an extra Mo atom in organosilicate glass (SiCOH) with one methyl group to three Si, charge +2, Fermi level at mid-gap, mean over cells' lowest sites
functional: r2SCAN+rVV10 on r2SCAN geometries
remark: not checked against measurements; the glass is a bond-switching model
insertion energy relative to bulk Mo: 5.54 eV
E_sol (ref. free Mo atom): -0.45 eV

rupture of the silicon–carbon bond of the low-k organosilicate model compound SiF3-CH3 by the F⁻ anion in an aqueous medium, extra explicit waters: 2, etchant: 1 M, mechanism: associative
functional: PBE0-D3(BJ)/SMD//B3LYP-D4
remark: this method missed its lab check; the change with temperature is unreliable
per-bond log10 TST rate (rate in s⁻¹) for 1 M etchant at T = 80 °C: -6.0

YAG (yttrium aluminum garnet), Ta at the Al position (TaAl), Wyckoff 16a site, 6-fold coordinated by O, mean neighbour distance 1.92 Å
functional: r2SCAN
remark: this charge state isn't settled
tantalum Bader net charge at a total defect charge of 0: 2.27 e

SiH3(NMe2) adsorbed on bare Ni(111), coverage 1.20 per nm², reacted: split into SiC2H8N (on Ni) and H (on Ni), 1 Si-H bond opened
functional: rev-vdW-DF2
remark: the same calculation in r2SCAN+rVV10 missed its lab check
ΔE_ads, reactive, from the gas phase (exothermic < 0): -2.64 eV

monoclinic (P21/c) ZrO2 with Sr on 3.12% of the cation sites and compensating vacancies on 1.56% of the O sites, clamped to the polar phase's (111) plane at +2% biaxial strain, in its own lowest orientation, one quasi-random Zr31SrO63 cell
functional: LDA
remark: not checked against measurements
short lattice constant of the pseudocubic cell: 4.934 angstrom
intermediate pseudocubic lattice constant: 5.089 angstrom
largest pseudocubic lattice parameter: 5.306 angstrom

anatase titania, Fe at the Ti position (FeTi), charge +1, spin 3/2, about D2d symmetry, nucleus: Ti with 6 O at 1.88 to 2.01 Å, 3.04 Å from the atom with the most spin, mean of 4 alike
functional: DD-PBE0 on HSE06 geometries
remark: a lower, rearranged state exists
integrated spin magnetization in the atom's Voronoi volume: 0.004 electrons

W in Im-3m, free-standing 0.8 nm diameter [110] nanowire, 14 atoms per repeat
functional: r2SCAN
remark: magnetic here, unlike the bulk, perhaps spuriously; functionals differ widely on its moments; another spin state competes
density of states at the Fermi level: 0.828 states/(eV atom)

amorphous In-Ga-Zn-O (In:Ga:Zn = 1:3:6), O atom (neighbours Ga at 1.86 Å (which has 4 O), Zn at 1.96 Å (4 O), In at 2.15 Å (6 O); 2.49 Å from the defect) at an O vacancy (charge +2; the missing O was bonded to 1 Ga and 3 Zn; nearest metals Zn at 2.1 Å, Ga at 2.3 Å, Zn at 2.5 Å, Zn at 2.6 Å and Zn at 3.1 Å), spectral broadening 1 eV, measured ZnO peak used as the energy calibration standard
functional: LAK with a full core hole on r2SCAN geometries
remark: not checked against measurements; a learned potential made the glass; includes a lasting rearrangement of the glass
oxygen K-edge photoabsorption cross section at peak 1 of 2: 0.92 Mb
X-ray absorption cross-section σ at the 2nd of 2 O K-edge peaks: 0.42 Mb

bare W(110) versus AlN(0001), with NH2 on three in four of the top Al atoms and NH3 on the rest, initial uptake of tetrakis(dimethylamido)hafnium after the inhibitor 3-hexyne (100 Pa; a full layer wherever it stays), precursor at 10 Pa
functional: transition-state theory on rev-vdW-DF2//r2SCAN+rVV10 (no better than guessing on published processes)
remark: this method missed its lab check on sticking probabilities; first steps on ideal surfaces, not a film's selectivity; this approach missed its lab check on selectivity; uptake on W(110) is rough
log10 uptake rate on W(110) minus log10 uptake rate on AlN at 150 °C: -12.3
log10 uptake rate on W(110) minus log10 uptake rate on AlN at 250 °C: -10.4
log10 uptake rate on W(110) minus log10 uptake rate on AlN at 350 °C: -9.1

Pd5AgP in P4/mmm
functional: TASK
remark: not checked against measurements
specific Sharvin conductance, (001) plane: 0.577 ×10¹⁵ S/m²
specific Sharvin conductance, (100) plane: 0.539 ×10¹⁵ S/m²
specific Sharvin conductance, (110) plane: 0.576 ×10¹⁵ S/m²
specific Sharvin conductance, (101) plane: 0.560 ×10¹⁵ S/m²
specific Sharvin conductance, (111) plane: 0.570 ×10¹⁵ S/m²
average Sharvin conductance per unit area over all plane orientations: 0.565 ×10¹⁵ S/m²

pristine α-Al2O3(0001), ordered monolayer of the amine C10H6F17N (R-NH2 → RNH2*, R = 1H,1H,2H,2H-perfluorodecyl), molecular coverage 3.41 nm⁻², 2 per periodic cell
functional: optB88-vdW on rev-vdW-DF2 geometries
remark: not checked against measurements
grafting energy per molecule from the vapour onto the ungrafted surface (favourable when negative): -2.88 eV

bare TiSi2 (001) substrate (C54 phase), surface Si atom (bonded to 2 Si and 4 Ti, and to C of the adsorbate; 0.1 Å above the adsorbate-free surface's top heavy atom) beside intact adsorbed EtCOOH, 0.64 nm⁻² coverage
functional: PBEsol ΔSCF on r2SCAN+rVV10 geometries
remark: its lab check passed, but had no case like this; the thin slab distorts; the surface is metastable, as it has a lower form; a bond of the surface opens
binding energy of the Si 2p3/2 photoemission line (zero at the Fermi level, calibrated using one measured line): 99.48 eV
Si 2p3/2 core-level shift with respect to the substrate line: 0.32 eV